Relaxed structures from a DFT study of these cases:
- C on O's site with added H near the interface of amorphous HfO2 on amorphous InGa3Zn2O8
- C on O's site near the interface of amorphous HfO2 on amorphous InGa3Zn2O8

They can include metastable forms and reference structures, such as a clean host or a free molecule. Learned potentials proposed many of the starting structures, and made any amorphous part.

A periodic cell (CGa30HHf40In10O159Zn20, charge +3), relaxed in r2SCAN:
261
Lattice="11 0 0 0 11 0 0 0 25.96" pbc="T T T"
Ga 0.88 4.857 0.224
O 0.614 1.306 0.363
Ga 1.87 9.322 0.473
O 0.711 7.93 0.645
O 4.261 0.003 0.67
O 4.533 5.763 0.787
O 3.503 8.467 0.936
Zn 4.754 1.898 0.995
O 10.217 5.836 0.981
In 9.726 2.404 1.074
O 7.719 9.841 1.342
Zn 7.188 0.771 1.624
In 9.844 9.897 1.617
O 1.784 5.541 1.746
O 7.284 5.958 1.701
Zn 7.042 7.967 1.722
O 1.043 10.333 1.866
Zn 5.702 4.612 2.002
Ga 1.413 1.31 2.075
O 6.234 2.67 2.104
Ga 4.495 9.785 2.091
O 3.191 1.997 2.258
O 0.632 3.071 2.318
Ga 0.391 6.912 2.259
O 9.623 7.97 2.449
O 9.477 0.762 2.496
Zn 2.65 3.864 2.528
Ga 8.938 5.488 2.516
In 3.428 6.794 2.477
O 8.964 3.628 2.661
O 5.258 8.081 2.869
O 5.781 0.059 2.958
O 1.68 7.918 3.155
O 4.213 4.861 3.342
O 3.351 10.123 3.533
Zn 7.495 2.766 3.604
O 10.621 5.777 3.611
Ga 1.519 9.716 3.61
Zn 3.955 0.968 3.834
Ga 0.182 4.056 3.818
O 1.247 0.834 3.995
O 8.168 6.077 4.226
Ga 6.891 10.649 4.356
In 10.17 0.722 4.523
In 9.341 7.84 4.507
O 7.376 8.896 4.532
O 10.794 9.585 4.499
O 1.955 3.967 4.641
Ga 5.802 7.881 4.618
O 8.105 1.026 4.84
O 3.167 6.747 4.833
O 10.517 2.895 5.111
O 6.599 3.485 5.119
Ga 3.498 4.982 5.097
Ga 7.229 5.14 5.478
O 3.666 1.662 5.606
O 5.822 6.327 5.559
In 1.658 2.093 5.739
O 5.998 0.208 5.851
Zn 5.046 2.874 6.217
Ga 3.021 7.825 6.212
O 4.78 8.568 6.158
O 2.181 9.663 6.205
O 9.766 7.91 6.503
O 10.876 0.457 6.571
Zn 10.991 9.415 6.566
Ga 7.509 1.177 6.684
O 4.026 4.498 6.796
Ga 10.287 3.475 6.869
Ga 4.819 10.331 6.901
C 2.841 10.403 7.021
O 7.857 5.207 7.231
O 10.445 5.238 7.223
Zn 5.753 7.093 7.323
O 8.962 2.347 7.506
O 6.268 2.249 7.58
O 0.942 2.878 7.579
Ga 9.072 6.632 7.643
O 1.977 7.446 7.638
O 8.283 10.73 7.672
Ga 9.903 0.458 8.177
O 7.4 7.638 8.197
Zn 0.853 5.899 8.25
H 2.888 2.814 8.372
O 5.756 10.341 8.471
O 0.213 9.832 8.604
In 7.55 3.626 8.688
Ga 4.102 4.812 8.719
O 4.48 6.779 8.768
Ga 7.405 9.421 8.801
Ga 2 10.457 8.817
O 3.637 2.96 8.972
Zn 5.675 1.284 9.15
O 10.16 6.915 9.235
Zn 0.549 2.32 9.358
Ga 2.767 7.483 9.399
O 5.851 4.686 9.466
O 2.328 5.539 9.535
O 3.318 9.289 9.476
O 9.979 1.135 9.911
O 1.766 0.819 9.951
Ga 10.625 8.717 10.016
O 7.193 2.031 10.116
In 6.286 6.663 10.149
O 8.865 9.449 10.09
O 8.686 4.26 10.38
O 6.337 8.868 10.425
O 4.647 0.712 10.592
O 1.291 7.891 10.569
Ga 4.745 9.886 10.619
Ga 9.492 5.879 10.719
O 1.1 3.167 10.924
Ga 8.415 0.953 10.972
In 3.203 2.122 10.993
O 8.109 6.957 11.136
Ga 1.803 4.932 11.341
Zn 0.973 0.269 11.639
O 3.483 4.095 11.574
Zn 7.349 3.509 11.69
O 10.932 5.316 11.685
Ga 7.856 8.873 11.658
O 5.097 6.626 11.84
O 10.998 9.583 11.854
O 7.677 10.742 12.168
In 10.405 3.026 12.329
O 4.437 9.348 12.324
O 8.479 2.085 12.481
Ga 4.758 4.991 12.493
Ga 1.074 8.036 12.486
O 2.679 0.911 12.66
O 2.031 6.325 12.767
O 6.077 3.854 13.011
O 0.035 1.166 13.08
Zn 5.639 8.03 13.14
O 10.537 7.419 13.407
O 7.532 8.296 13.357
O 1.174 3.644 13.545
Zn 10.181 10.321 13.486
Zn 3.411 10.223 13.573
O 9.53 4.313 13.746
Hf 0.174 5.516 13.877
O 2.09 8.636 14.009
Hf 7.383 0.844 14.07
Hf 1.838 1.895 14.254
O 4.204 5.249 14.273
Zn 8.904 7.544 14.503
Hf 3.12 6.919 14.654
O 8.75 10.655 14.784
O 5.726 1.899 14.872
O 4.874 7.908 14.909
O 0.212 10.447 15.123
Hf 5.349 3.847 15.161
O 6.065 10.503 15.161
O 8.543 2.144 15.278
O 1.6 5.719 15.322
O 2.954 10.982 15.281
O 3.215 2.79 15.483
O 7.048 4.942 15.596
O 9.995 5.932 15.612
Hf 8.896 4.149 15.731
O 0.691 1.841 15.893
Hf 9.929 0.802 16.092
O 7.968 7.852 16.147
Hf 4.679 0.653 16.245
Hf 1.486 9.401 16.154
Hf 6.151 8.776 16.323
O 2.67 7.673 16.556
O 10.942 8.08 16.776
O 10.942 4.015 16.947
Hf 0.595 6.152 17.036
Hf 1.868 2.977 17.205
O 5.271 3.988 17.152
O 4.685 9.81 17.395
O 5.446 7.227 17.566
O 9.936 10.379 17.556
O 6.021 1.19 17.673
O 8.398 4.29 17.687
Hf 6.766 5.596 17.809
Hf 9.047 8.482 17.788
O 3.493 1.779 17.87
O 9.547 1.833 17.867
O 2.073 10.132 17.858
O 2.133 4.841 17.988
O 7.309 9.606 17.971
Hf 3.646 8.092 18.373
O 1.043 1.822 18.688
O 8.171 6.816 18.701
Hf 5.271 2.809 18.834
Hf 10.05 3.637 18.833
O 10.722 5.739 18.862
O 1.659 7.542 18.996
Hf 10.147 0.463 19.249
Hf 6.535 0.019 19.312
Hf 2.689 0.469 19.331
O 6.071 4.746 19.46
O 3.83 6.441 19.63
O 10.091 8.379 19.565
O 6.957 2.101 19.845
Hf 1.784 5.642 19.892
O 4.673 0.933 20.002
O 3.443 9.44 19.988
O 8.433 10.816 20.135
O 8.837 4.493 20.214
O 0.817 10.736 20.173
O 0.717 3.943 20.321
O 4.154 3.425 20.423
Hf 9.44 6.445 20.418
O 9.855 2.099 20.485
Hf 0.891 8.734 20.505
O 6.199 9.761 20.949
Hf 4.743 5.316 21.135
O 2.378 1.572 21.151
Hf 7.668 3.256 21.318
O 0.392 6.754 21.267
O 8.079 7.653 21.34
Hf 0.587 2.339 21.496
O 2.671 5.578 21.72
Hf 4.404 9.032 21.826
Hf 8.141 9.6 21.801
O 10.286 9.477 21.91
Hf 4.221 1.998 21.989
O 6.629 4.876 21.994
O 5.307 7.165 22.005
O 2.322 8.413 22.06
O 9.12 5.624 22.45
O 6.237 2.133 22.544
O 4.253 10.948 22.517
O 4.231 3.953 22.886
Hf 7.239 6.634 22.923
O 8.704 2.781 23.005
Hf 1.661 6.75 23.032
O 0.488 3.479 23.141
O 0.442 0.947 23.22
O 7.199 8.687 23.472
O 8.69 10.734 23.496
Hf 10.7 10.161 23.703
Hf 9.664 4.361 23.896
O 0.334 8.19 23.885
O 3.182 1.718 24.027
O 4.264 8.905 24.008
Hf 7.109 2.181 24.416
O 3.112 6.323 24.402
O 0.346 5.766 24.518
O 5.797 5.922 24.487
Hf 3.941 10.855 24.532
Hf 1.279 2.186 24.647
O 6.098 0.281 24.723
O 8.508 6.545 24.699
Hf 4.144 4.448 24.752
O 1.933 10.295 24.907
O 8.06 3.882 25.146
Hf 7.502 9.894 25.095
Hf 10.243 7.332 25.328
Hf 4.625 7.429 25.329
O 5.426 2.986 25.407
O 9.643 9.392 25.483
O 10.697 3.499 25.558
O 2.355 3.804 25.552
Zn 7.238 5.485 25.792
O 6.291 8.359 25.913
O 8.217 1.226 25.956

A periodic cell (CGa30HHf40In10O159Zn20, charge +3), relaxed in r2SCAN:
261
Lattice="11 0 0 0 11 0 0 0 25.96" pbc="T T T"
O 6.294 8.374 0.01
Ga 0.931 4.821 0.236
O 0.533 1.28 0.356
Ga 1.822 9.257 0.478
O 4.531 5.715 0.72
O 4.298 10.96 0.653
O 0.639 7.887 0.786
In 9.577 2.393 0.901
O 3.474 8.414 0.89
Zn 4.738 1.869 0.971
O 10.3 5.776 1.007
O 7.699 9.886 1.382
Zn 7.231 0.758 1.728
O 7.188 5.796 1.701
O 1.876 5.43 1.768
Zn 7.079 7.915 1.751
In 9.788 9.801 1.783
O 1.023 10.264 1.839
Zn 5.702 4.522 1.986
Ga 1.361 1.23 2.06
O 6.274 2.582 2.099
Ga 4.504 9.725 2.052
O 3.139 1.961 2.17
Ga 0.549 6.697 2.317
O 9.037 7.7 2.314
O 9.3 0.901 2.421
O 0.729 3.016 2.425
In 3.492 6.72 2.403
Ga 8.908 5.683 2.471
O 9.029 3.715 2.608
O 5.263 8.049 2.809
Zn 2.602 3.764 2.854
O 5.75 0.02 2.995
O 1.715 7.814 3.197
O 4.303 4.838 3.329
Zn 7.565 2.781 3.54
O 3.359 10.092 3.479
Zn 3.988 0.933 3.648
Ga 10.677 3.884 3.618
O 10.664 5.713 3.631
Ga 1.492 9.633 3.648
O 1.109 0.604 3.935
O 10.258 9.571 3.913
O 8.236 6.019 4.291
In 10.034 0.689 4.423
In 9.048 7.931 4.477
Ga 6.714 10.607 4.479
Ga 5.463 7.848 4.641
O 3.529 6.856 4.77
O 7.089 8.846 4.753
O 8.012 0.883 4.933
O 2.407 3.897 4.989
O 3.954 2.176 5.101
O 10.343 2.834 5.069
O 6.896 3.453 5.15
Ga 3.998 5.097 5.179
Ga 7.337 5.136 5.566
O 5.873 6.291 5.559
O 1.621 9.341 5.56
C 2.757 2.719 5.671
O 5.836 0.269 5.973
Ga 2.765 8.002 5.965
In 1.61 0.919 6.07
Zn 5.401 2.768 6.162
O 4.609 8.601 6.297
O 10.644 0.121 6.46
O 9.726 7.793 6.454
H 2.997 3.009 6.695
Zn 0.001 9.189 6.656
Ga 7.531 1.055 6.779
Ga 10.418 3.333 6.819
O 4.581 4.466 6.843
Ga 4.741 10.302 7.053
O 7.918 5.152 7.347
Zn 5.777 7.129 7.294
O 10.553 5.048 7.368
O 3.046 10.914 7.41
O 8.975 2.295 7.494
O 2.19 7.264 7.544
Ga 9.12 6.552 7.65
O 0.53 2.133 7.739
O 6.347 2.193 7.729
O 8.345 10.771 7.874
Ga 10.03 0.769 8.189
Zn 0.918 5.912 8.283
O 7.401 7.591 8.265
O 0.549 9.615 8.556
O 5.75 10.209 8.567
Ga 4.586 4.449 8.704
In 7.782 3.483 8.801
O 4.709 6.441 8.796
Ga 7.452 9.392 8.856
Ga 2.249 10.296 8.962
Zn 1.666 2.625 9.121
O 3.615 2.968 9.127
Zn 5.77 1.148 9.242
O 10.245 6.886 9.24
Ga 3.116 7.284 9.177
O 6.164 4.494 9.734
O 3.382 9.014 9.714
O 2.065 5.949 9.838
Ga 10.596 8.7 9.839
O 2.024 0.74 10.031
O 10.085 0.876 10.072
O 8.902 9.274 10.081
O 7.344 1.847 10.198
In 6.394 6.613 10.193
O 8.907 4.058 10.572
O 6.448 8.851 10.584
Ga 9.577 5.786 10.716
O 4.841 0.599 10.767
O 1.077 3.278 10.799
Ga 4.811 9.766 10.807
Ga 8.542 0.793 11.11
In 3.429 2.081 11.143
O 8.197 6.815 11.187
Zn 0.64 0.305 11.274
O 0.602 9.201 11.329
Ga 1.812 4.942 11.439
O 3.486 4.136 11.64
Zn 7.242 3.336 11.723
O 10.981 5.464 11.77
O 5.164 6.629 11.846
Ga 8.011 8.669 11.752
In 10.379 3.071 12.155
O 8.44 10.424 12.348
Ga 4.773 5.024 12.539
O 4.41 9.316 12.505
O 8.298 1.924 12.651
O 2.026 6.509 12.828
Ga 1.041 8.134 12.756
O 2.93 1.11 12.88
O 0.069 1.164 12.889
O 6.016 3.804 13.074
Zn 5.623 7.977 13.247
O 1.157 3.731 13.434
O 7.502 8.151 13.425
O 10.462 7.531 13.479
Zn 9.954 10.586 13.579
O 9.553 4.244 13.749
Zn 3.439 10.35 13.687
Hf 0.117 5.549 13.897
Hf 1.797 2.015 14.242
O 2.056 8.752 14.191
Hf 7.303 1.008 14.327
O 4.167 5.334 14.291
Zn 8.871 7.573 14.645
Hf 3.078 6.985 14.743
O 4.843 7.92 15.017
O 5.638 1.967 15.061
O 0.085 10.491 15.101
O 8.581 10.763 15.095
Hf 5.239 3.917 15.245
O 5.93 10.534 15.203
O 1.542 5.745 15.337
O 2.851 0.056 15.395
O 8.47 2.245 15.433
O 3.092 2.946 15.516
O 6.962 5.012 15.613
O 9.939 5.981 15.602
Hf 8.81 4.253 15.739
O 0.619 1.897 15.882
Hf 9.877 0.878 16.235
Hf 1.37 9.478 16.209
O 7.906 7.87 16.262
Hf 4.584 0.642 16.369
Hf 6.115 8.828 16.401
O 2.559 7.714 16.627
O 10.859 8.109 16.809
O 10.897 4.065 16.979
Hf 0.573 6.202 17.081
Hf 1.801 3.025 17.233
O 5.205 4.063 17.216
O 4.636 9.839 17.479
O 5.396 7.287 17.638
O 10.01 10.419 17.647
O 5.975 1.211 17.744
O 8.356 4.359 17.692
O 3.441 1.827 17.908
Hf 6.728 5.671 17.872
Hf 9.014 8.542 17.874
O 2.034 10.164 17.916
O 9.454 1.863 17.981
O 2.095 4.89 18.014
O 7.292 9.687 18.031
Hf 3.578 8.131 18.43
O 0.977 1.834 18.708
O 8.137 6.872 18.761
Hf 5.243 2.851 18.877
Hf 10.004 3.684 18.867
O 10.679 5.784 18.885
O 1.605 7.57 19.042
Hf 6.515 0.072 19.403
Hf 2.642 0.506 19.383
Hf 10.119 0.5 19.355
O 6.032 4.801 19.501
O 10.063 8.422 19.632
O 3.785 6.489 19.694
O 6.935 2.141 19.876
Hf 1.756 5.674 19.939
O 4.638 0.959 20.042
O 3.379 9.468 20.039
O 8.78 4.534 20.214
O 8.415 10.845 20.229
O 0.673 3.973 20.327
O 0.79 10.778 20.259
O 4.13 3.45 20.456
Hf 9.425 6.469 20.463
O 9.805 2.154 20.568
Hf 0.873 8.765 20.58
O 6.187 9.782 21.026
O 2.349 1.631 21.175
Hf 4.724 5.334 21.189
O 0.377 6.77 21.306
Hf 7.672 3.27 21.361
O 8.056 7.659 21.372
Hf 0.56 2.385 21.543
O 2.641 5.57 21.761
Hf 4.381 9.03 21.853
Hf 8.142 9.595 21.881
Hf 4.2 2.009 22.023
O 6.621 4.873 22.029
O 5.314 7.171 22.049
O 10.292 9.455 21.991
O 2.294 8.415 22.115
O 6.223 2.118 22.532
O 9.13 5.613 22.454
O 4.181 10.945 22.514
O 4.236 3.962 22.912
Hf 7.261 6.62 22.961
O 8.654 2.833 23.079
Hf 1.638 6.744 23.085
O 0.421 0.95 23.239
O 0.466 3.504 23.175
O 8.702 10.737 23.547
O 7.303 8.635 23.575
Hf 10.703 10.156 23.791
Hf 9.651 4.396 23.976
O 0.328 8.179 23.987
O 4.285 8.898 24.003
O 3.177 1.706 24.054
Hf 7.069 2.133 24.42
O 3.127 6.328 24.404
O 5.842 5.91 24.491
Hf 3.918 10.836 24.537
O 6.053 0.259 24.65
O 0.355 5.771 24.564
Hf 1.264 2.165 24.668
O 8.564 6.338 24.742
Hf 4.132 4.454 24.789
O 1.902 10.262 24.92
Hf 7.508 9.946 25.183
Hf 4.671 7.426 25.317
O 5.436 2.985 25.424
O 8.155 3.718 25.356
Hf 10.216 7.318 25.42
O 2.359 3.784 25.514
O 10.741 3.489 25.568
O 9.632 9.363 25.567
Zn 7.209 5.34 25.806
O 8.146 1.089 25.872

A periodic cell (CGa30HHf40In10O159Zn20, charge +4, net moment 1 μB), relaxed in r2SCAN:
261
Lattice="11 0 0 0 11 0 0 0 25.96" pbc="T T T"
Ga 0.89 4.861 0.234
O 0.621 1.3 0.352
Ga 1.883 9.328 0.482
O 0.73 7.933 0.647
O 4.269 0.004 0.676
O 4.537 5.744 0.767
O 3.516 8.464 0.935
Zn 4.777 1.899 1.004
O 10.229 5.846 0.978
In 9.742 2.407 1.07
O 7.728 9.843 1.339
Zn 7.216 0.775 1.637
In 9.851 9.913 1.625
O 1.796 5.553 1.748
O 7.289 5.97 1.703
Zn 7.048 7.978 1.731
O 1.049 10.342 1.87
Zn 5.719 4.612 2.014
Ga 1.432 1.317 2.061
O 6.263 2.669 2.112
Ga 4.5 9.783 2.095
O 3.206 2.008 2.252
O 0.641 3.075 2.285
Ga 0.408 6.928 2.265
O 9.462 0.776 2.509
Zn 2.664 3.876 2.53
Ga 8.945 5.523 2.518
In 3.437 6.798 2.485
O 9.64 7.986 2.454
O 9 3.66 2.649
O 5.263 8.081 2.869
O 5.794 0.06 2.96
O 1.694 7.937 3.16
O 4.239 4.875 3.345
O 3.357 10.139 3.534
Zn 7.555 2.768 3.594
O 10.627 5.798 3.606
Ga 1.525 9.731 3.621
Zn 4.01 0.973 3.812
Ga 0.145 4.06 3.771
O 1.247 0.851 3.981
O 8.179 6.109 4.231
Ga 6.908 10.654 4.359
In 10.179 0.736 4.548
In 9.366 7.864 4.519
O 7.384 8.9 4.529
O 10.805 9.611 4.522
O 1.956 3.995 4.571
Ga 5.813 7.882 4.617
O 3.155 6.74 4.838
O 8.117 1.027 4.865
O 10.463 2.918 5.064
O 6.667 3.5 5.104
Ga 3.502 4.982 5.1
Ga 7.249 5.166 5.483
O 3.717 1.694 5.573
In 1.71 2.137 5.639
O 5.821 6.327 5.561
O 6.011 0.209 5.851
Zn 5.128 2.889 6.133
O 4.764 8.567 6.137
Ga 2.994 7.837 6.201
O 2.167 9.683 6.226
O 9.748 7.951 6.524
O 10.863 0.496 6.618
Zn 10.939 9.48 6.63
Ga 7.518 1.158 6.708
Ga 10.256 3.508 6.819
O 4.047 4.462 6.789
Ga 4.82 10.32 6.878
C 2.843 10.409 7.037
O 7.845 5.203 7.245
O 10.417 5.269 7.197
Zn 5.735 7.11 7.32
O 0.961 2.984 7.366
O 6.257 2.243 7.59
O 8.984 2.369 7.558
Ga 9.052 6.647 7.638
O 1.961 7.456 7.633
O 8.317 10.786 7.756
Ga 9.922 0.618 8.248
H 3.655 2.5 8.209
Zn 0.824 5.927 8.231
O 7.387 7.637 8.193
O 5.782 10.297 8.428
In 7.535 3.634 8.712
Ga 4.072 4.832 8.706
O 0.226 9.873 8.661
O 4.455 6.781 8.755
Ga 7.425 9.411 8.805
Ga 2.019 10.466 8.845
O 3.471 3 9.014
Zn 5.774 1.17 9.147
Zn 1.306 2.696 9.123
O 10.132 6.914 9.234
Ga 2.739 7.48 9.399
O 5.823 4.687 9.456
O 2.303 5.535 9.525
O 3.315 9.273 9.491
O 1.823 0.883 9.931
Ga 10.606 8.711 10.015
O 9.937 1.075 10.061
O 7.168 2.045 10.139
In 6.247 6.665 10.146
O 8.836 9.402 10.123
O 8.689 4.23 10.434
O 6.308 8.855 10.433
O 4.651 0.659 10.538
O 1.266 7.887 10.567
Ga 9.46 5.889 10.712
Ga 4.715 9.838 10.668
O 1.098 3.189 10.882
Ga 8.333 0.926 11.017
In 3.284 2.056 11.121
Zn 0.48 0.442 11.237
O 8.06 6.926 11.155
Ga 1.803 4.926 11.377
O 3.501 4.09 11.521
Zn 7.32 3.506 11.72
O 10.908 5.33 11.668
Ga 7.821 8.853 11.675
O 5.062 6.637 11.843
O 10.974 9.614 11.825
In 10.338 3.087 12.175
O 7.565 10.727 12.184
O 4.379 9.329 12.366
O 8.444 2.067 12.515
Ga 4.731 5.001 12.488
Ga 1.062 8.078 12.472
O 2.018 6.353 12.754
O 2.922 1.047 12.867
O 0.095 1.237 12.961
O 6.049 3.87 13.026
Zn 5.608 8.025 13.161
O 1.196 3.732 13.434
O 10.514 7.446 13.389
O 7.499 8.289 13.376
Zn 10.255 10.379 13.469
Zn 3.369 10.256 13.608
O 9.54 4.286 13.73
Hf 0.144 5.546 13.844
O 2.048 8.646 14.021
Hf 7.365 0.838 14.076
Hf 1.768 2.002 14.169
O 4.16 5.248 14.266
Zn 8.887 7.567 14.505
Hf 3.099 6.939 14.645
O 8.78 10.669 14.749
O 5.716 1.919 14.873
O 4.864 7.904 14.941
O 0.233 10.498 15.114
Hf 5.324 3.862 15.153
O 6.061 10.521 15.185
O 8.519 2.144 15.299
O 1.575 5.729 15.3
O 2.979 10.852 15.407
O 3.191 2.761 15.503
O 7.025 4.963 15.581
O 9.968 5.93 15.589
Hf 8.863 4.148 15.699
O 0.653 1.883 15.854
Hf 9.918 0.814 16.093
Hf 4.651 0.71 16.232
O 7.947 7.838 16.167
Hf 1.476 9.418 16.154
Hf 6.154 8.807 16.327
O 2.65 7.691 16.549
O 10.926 8.054 16.785
O 10.907 4.014 16.951
Hf 0.555 6.121 16.998
Hf 1.848 2.945 17.189
O 5.266 4.002 17.151
O 4.723 9.851 17.458
O 5.407 7.267 17.599
O 9.992 10.373 17.55
O 6.009 1.207 17.676
O 8.366 4.299 17.669
Hf 6.759 5.635 17.783
Hf 9.059 8.482 17.794
O 3.482 1.78 17.889
O 9.517 1.822 17.879
O 2.122 10.018 17.923
O 2.12 4.819 17.975
O 7.338 9.633 17.957
Hf 3.625 8.238 18.317
O 1.03 1.758 18.661
O 8.177 6.821 18.698
Hf 5.266 2.82 18.829
Hf 9.995 3.63 18.819
O 10.732 5.735 18.872
O 1.74 7.513 19.086
Hf 10.154 0.455 19.249
Hf 6.533 0.024 19.3
Hf 2.694 0.464 19.356
O 6.009 4.826 19.444
O 3.912 6.455 19.594
O 10.116 8.368 19.568
O 6.954 2.123 19.842
Hf 1.723 5.565 19.864
O 4.674 0.941 20.013
O 3.456 9.452 20.037
O 8.435 10.812 20.132
O 8.802 4.499 20.199
O 0.818 10.738 20.203
O 0.685 3.902 20.317
O 4.159 3.428 20.428
Hf 9.44 6.442 20.426
O 9.823 2.095 20.497
Hf 0.905 8.731 20.533
O 6.208 9.767 20.952
O 2.377 1.585 21.151
Hf 4.809 5.273 21.189
Hf 7.723 3.203 21.343
O 0.396 6.725 21.285
O 8.089 7.651 21.34
Hf 0.566 2.298 21.521
O 2.752 5.689 21.611
Hf 4.434 9.038 21.848
Hf 8.149 9.601 21.804
O 10.292 9.462 21.924
Hf 4.232 1.992 21.995
O 6.67 4.84 22.006
O 5.33 7.153 21.997
O 2.321 8.432 22.091
O 9.134 5.61 22.44
O 6.254 2.135 22.549
O 4.269 10.955 22.526
O 4.227 3.973 22.882
Hf 7.261 6.629 22.929
O 8.744 2.756 23.038
Hf 1.662 6.768 23.035
O 0.515 3.484 23.13
O 0.446 0.945 23.227
O 7.212 8.679 23.474
O 8.699 10.73 23.498
Hf 10.708 10.156 23.715
Hf 9.676 4.372 23.912
O 0.356 8.187 23.895
O 3.196 1.726 24.025
O 4.284 8.91 24.014
Hf 7.126 2.178 24.432
O 3.129 6.319 24.374
O 0.359 5.768 24.519
O 5.814 5.923 24.48
Hf 3.949 10.86 24.544
Hf 1.293 2.195 24.649
O 6.11 0.28 24.73
O 8.531 6.528 24.692
Hf 4.156 4.449 24.773
O 1.947 10.296 24.91
Hf 7.51 9.892 25.099
O 8.069 3.886 25.152
Hf 10.256 7.332 25.341
Hf 4.638 7.427 25.33
O 5.438 2.984 25.41
O 9.654 9.389 25.486
O 10.714 3.502 25.553
O 2.366 3.808 25.556
Zn 7.246 5.49 25.797
O 6.304 8.351 25.912
O 8.235 1.225 25.957
